Calculated properties

We ran DFT (r2SCAN) on Ti2FePdSb2 (I-42d) and found that its average on-site force constant of Ti is 141 N/m, its average on-site force constant of Fe is 185 N/m, its average on-site force constant of Pd is 176 N/m and its average on-site force constant of Sb is 191 N/m.